Simulation summary

* ScAl₃N₄ (010) (Cm) [wurtzite (11-20)]/GdTaO₄ (001) (P2/c) interface: r2SCAN+rVV10 with HSE06 band edges (remark: 4f levels left out) valence band offset (ScAl₃N₄ relative to GdTaO₄) 0.820 eV, conduction band offset (ScAl₃N₄ relative to GdTaO₄) 0.257 eV
* TiSi (210) (Pnma) with a Ru (101̄1) (P6₃/mmc) overlayer, lattice match 2: r2SCAN+rVV10 interfacial work of separation 4.90 J/m2, smallest cross-interface atomic separation 2.27 Å, contact potential across the interface 0.498 eV
* trigonal zinc chromium sulfide ZnCr₅S₆ (space group P3̄1m, trigonal): r²SCAN average volume per atom 16.1 A^3/atom
* F-43m GaP(110) on Pm-3m LaAlO3(110): r2SCAN+rVV10 with HSE06 band edges valence band offset (GaP relative to LaAlO₃) 3.40 eV, conduction band offset (GaP relative to LaAlO₃) 0.747 eV
* AlN (101̄0) (P6₃mc) with a TiSb₂ (110) (I4/mcm) overlayer, lattice match 2: r2SCAN+rVV10 (remark: this method failed a lab check: work of separation) interfacial work of separation 1.55 J/m2
* (101)-oriented tetragonal hafnium nickel tin antimonide Hf₁₀NiSnSb₄ surface (space group I422, tetragonal), spin polarization neglected: r²SCAN specific surface energy 1.54 J/m2
* Mo (110)–β-gallia-type Ga₂O₃ (100) interface: r2SCAN+rVV10 equilibrium interface separation d_eq 1.43 Å
* Fm-3m Cu(111) on Fm-3m Li2O(111): r2SCAN+rVV10 smallest cross-interface atomic separation 2.56 Å, interfacial dipole shift 1.89 eV
* NiSi₂/Si (001) interface: r2SCAN with HSE06 band edges n-SBH 0.265 eV, p-SBH 0.854 eV [experiment: NiSi2 on Si: Schottky barrier for electrons = 0.65 eV (film, (111) face, n-type, epitaxial type-A interface), Schottky barrier for holes = 0.47 eV (single crystal, film, (111) face, p-type, type A epitaxial interface, 7-fold coordinated)]
* La₂O₃ (0001) (P3̄m1)/Si (111) (Fd3̄m) interface, lattice match 2: r2SCAN+rVV10 with HSE06 band edges conduction band offset (La₂O₃ relative to Si) 1.90 eV [experiment: the interface of Si with La2O3: conduction band offset = 2.3 eV (in size, film, XPS)]
* Fm-3m NaF(100) on Ia-3 Sc2O3(100): r2SCAN+rVV10 with HSE06 band edges valence band offset (NaF relative to Sc₂O₃) -2.64 eV, conduction band offset (NaF relative to Sc₂O₃) 0.515 eV
* tetragonal zirconium rhenium silicide ZrReSi (space group P4₁22, tetragonal): r²SCAN theoretical density 10.45 g cm⁻³, decomposition energy ΔE_d (compound minus competing phases) 208 meV/atom, cohesive energy (E_coh) 6.59 eV atom⁻¹, electronic DOS g(E_F) 0.81 per eV per atom
* ZrSiO₄ (110) (I4₁/amd) with a Pt (100) (Fm3̄m) overlayer: r2SCAN+rVV10 smallest cross-interface atomic separation 2.08 Å, interfacial dipole shift 0.730 eV
* Li (111) (Im3̄m) with a PdCoO₂ (0001) (R3̄m) overlayer, lattice match 2: r2SCAN+rVV10 interfacial work of separation 5.47 J/m2, smallest cross-interface atomic separation 1.92 Å, contact potential across the interface 4.98 eV
* Gd on ZnS(110): r2SCAN with HSE06 band edges (remark: this method failed a lab check: a barrier's change between two contacts on one III–V crystal; this method failed a lab check: a barrier's change between two nitrides or other such compounds on Si or Ge; 4f levels left out) n-SBH 0.652 eV, p-SBH 2.71 eV
* In0.4375Ga0.5625As/In0.5Al0.25Ga0.25As on In0.5Al0.5As(001): HSE06 + spin-orbit coupling conduction band offset (In₀.₅Al₀.₂₅Ga₀.₂₅As relative to In₀.₄₃₇₅Ga₀.₅₆₂₅As) 0.234 eV, valence band offset (In₀.₄₃₇₅Ga₀.₅₆₂₅As relative to In₀.₅Al₀.₂₅Ga₀.₂₅As) 0.148 eV, calculated band gap of In₀.₄₃₇₅Ga₀.₅₆₂₅As 0.645 eV, calculated band gap of In₀.₅Al₀.₂₅Ga₀.₂₅As 1.03 eV